{"formula": "Mo3Cr3Si2", "sg": "R32", "case": "+1.5% axial strain in the [0001] direction", "xc": "DFT (PBE)", "density of states within about 0.2 eV of the Fermi level [states/eV per atom]": 0.663, "energy relative to the unstrained cell [meV/atom]": 2.849, "uniaxial stress, positive in tension [GPa]": 4.592}
{"formula": "BaCoFeAs2", "sg": "I-4m2", "case": "+2% biaxial strain in the (001) plane", "xc": "PBE+SOC", "density of states within about 0.2 eV of the Fermi level [states/eV per atom]": 0.608}
{"formula": "PbSiCSn", "sg": "P3m1", "xc": "DFT (PBE)", "density of states within about 0.2 eV of the Fermi level [states/eV per atom]": 0.316, "mean Fermi velocity [10⁵ m/s]": 7.713}
{"formula": "Ga2PSb", "sg": "R-3m", "xc": "rSCAN", "density of states within about 0.2 eV of the Fermi level [states/eV per atom]": 0.417, "mean Fermi velocity [10⁵ m/s]": 9.387}
{"formula": "TiTaSiGe", "sg": "Pmmm", "case": "-1% axial strain in the [100] direction", "xc": "DFT (PBE)", "density of states within about 0.2 eV of the Fermi level [states/eV per atom]": 0.473, "energy relative to the unstrained cell [meV/atom]": 0.787, "uniaxial stress, positive in tension [GPa]": -1.423}
{"formula": "RuBC", "sg": "P-6m2", "xc": "DFT (PBE)", "remark": "not the ground state; doubtful", "density of states within about 0.2 eV of the Fermi level [states/eV per atom]": 0.743, "mean Fermi velocity [10⁵ m/s]": 3.902}
{"formula": "anti-ThCr2Si2-type Er2BiO2", "case": "8 GPa", "xc": "rSCAN", "remark": "doubtful", "density of states within about 0.2 eV of the Fermi level [states/eV per atom]": 1.990}
{"formula": "MnCo", "sg": "P-6m2", "xc": "r2SCAN meta-GGA", "density of states within about 0.2 eV of the Fermi level [states/eV per atom]": 1.289, "mean Fermi velocity [10⁵ m/s]": 3.184}
{"formula": "Ge2SbGaTe5", "sg": "P3m1", "case": "-4.5% biaxial strain in the (0001) plane, other dimensions held", "xc": "rev-vdW-DF2", "remark": "doubtful", "density of states within about 0.2 eV of the Fermi level [states/eV per atom]": 0.340}
{"formula": "TiMoN2", "sg": "P-3m1", "case": "cell parameters taken from ZrMoN2", "xc": "DFT-LDA", "remark": "doubtful", "density of states within about 0.2 eV of the Fermi level [states/eV per atom]": 0.304}
{"formula": "HfWC2", "sg": "R-3m", "xc": "DFT (PBE)", "density of states within about 0.2 eV of the Fermi level [states/eV per atom]": 0.282, "mean Fermi velocity [10⁵ m/s]": 6.052}
{"formula": "Sn3Si5", "sg": "Cmm2", "case": "cell parameters taken from Ge3Si5", "xc": "r2SCAN meta-GGA", "density of states within about 0.2 eV of the Fermi level [states/eV per atom]": 0.027}
{"formula": "Ti4HfCN4", "sg": "R3m", "xc": "DFT (PBEsol)", "density of states within about 0.2 eV of the Fermi level [states/eV per atom]": 0.351}
{"formula": "Cu3Hg3P4", "sg": "P-43m", "xc": "DFT (PBEsol)", "density of states within about 0.2 eV of the Fermi level [states/eV per atom]": 0.628}
{"formula": "NiFe", "sg": "P-6m2", "xc": "DFT (PBE)", "density of states within about 0.2 eV of the Fermi level [states/eV per atom]": 0.887, "mean Fermi velocity [10⁵ m/s]": 3.263, "spin polarisation near the Fermi level [%]": -45.38, "largest spin moment on one atom [μB]": 2.438, "lab value": "Fe0.5Ni0.5 (alloy, Fm-3m): ordered moment = 2.6 μB (for Fe, neutron diffraction and magnetometry)"}
{"formula": "Ba2SnPbO6", "sg": "P4/mmm", "case": "12 GPa", "xc": "DFT (PBEsol)", "density of states within about 0.2 eV of the Fermi level [states/eV per atom]": 0.011}
{"formula": "Ag3Sb", "sg": "Pmm2", "xc": "DFT (PBEsol)", "density of states within about 0.2 eV of the Fermi level [states/eV per atom]": 0.293, "mean Fermi velocity [10⁵ m/s]": 8.845}
{"formula": "rock-salt TaC", "sg": "Fm-3m", "xc": "PW91", "density of states within about 0.2 eV of the Fermi level [states/eV per atom]": 0.319, "mean Fermi velocity [10⁵ m/s]": 9.507}
{"formula": "ZrWN2", "sg": "P-6m2", "xc": "SCAN", "density of states within about 0.2 eV of the Fermi level [states/eV per atom]": 0.127}
{"formula": "ZrGe2", "sg": "Cmcm", "xc": "DFT (PBEsol)", "density of states within about 0.2 eV of the Fermi level [states/eV per atom]": 0.251}
{"formula": "PtNiGe2", "sg": "P2_1/m", "xc": "DFT (PBE)", "density of states within about 0.2 eV of the Fermi level [states/eV per atom]": 0.366}
{"formula": "RuNb2N3", "sg": "I4/mmm", "xc": "SCAN", "density of states within about 0.2 eV of the Fermi level [states/eV per atom]": 0.458}
{"formula": "purple plague (AuAl2)", "sg": "Fm-3m", "case": "-0.8% axial strain in the [001] direction", "xc": "DFT (PBE)", "density of states within about 0.2 eV of the Fermi level [states/eV per atom]": 0.306, "mean Fermi velocity [10⁵ m/s]": 10.84, "energy relative to the unstrained cell [meV/atom]": 0.224, "uniaxial stress, positive in tension [GPa]": -0.511}
{"formula": "rock salt SiC", "xc": "DFT (PBE)", "density of states within about 0.2 eV of the Fermi level [states/eV per atom]": 0.149, "mean Fermi velocity [10⁵ m/s]": 5.076}
{"formula": "Ta2VC3", "sg": "Immm", "xc": "revPBE", "density of states within about 0.2 eV of the Fermi level [states/eV per atom]": 0.424}
{"formula": "HfGe", "sg": "Fm-3m", "xc": "DFT (PBE)", "density of states within about 0.2 eV of the Fermi level [states/eV per atom]": 0.269, "mean Fermi velocity [10⁵ m/s]": 4.889}
{"formula": "ZrCl3", "sg": "P63/mcm", "xc": "rev-vdW-DF2", "remark": "doubtful: the k-points may have missed a band edge, or a crossing of bands", "density of states within about 0.2 eV of the Fermi level [states/eV per atom]": 0.262}
{"formula": "Cd4SnS3Te2", "sg": "I4mm", "case": "cell parameters taken from Pb4SnS3Te2", "xc": "DFT-LDA", "density of states within about 0.2 eV of the Fermi level [states/eV per atom]": 0.186}
{"formula": "PdCuAuIn", "sg": "F-43m", "case": "5 GPa", "xc": "DFT (PBEsol)", "density of states within about 0.2 eV of the Fermi level [states/eV per atom]": 0.313, "mean Fermi velocity [10⁵ m/s]": 11.52}
{"formula": "WMo", "sg": "Cmmm", "case": "biaxial ε∥ = +3%, (010) plane", "xc": "DFT-LDA", "density of states within about 0.2 eV of the Fermi level [states/eV per atom]": 0.561, "mean Fermi velocity [10⁵ m/s]": 7.897, "energy relative to the unstrained cell [meV/atom]": 41.54, "mean in-plane stress, positive in tension [GPa]": 13.88}
{"formula": "TaMoN", "sg": "P4/nmm", "case": "biaxial ε∥ = -0.75%, (110) plane", "xc": "DFT (PBEsol)", "density of states within about 0.2 eV of the Fermi level [states/eV per atom]": 0.249, "energy relative to the unstrained cell [meV/atom]": 3.153, "mean in-plane stress, positive in tension [GPa]": -5.526}
{"formula": "TiVGe2Si2", "sg": "F222", "xc": "DFT (PBE)", "density of states within about 0.2 eV of the Fermi level [states/eV per atom]": 0.348}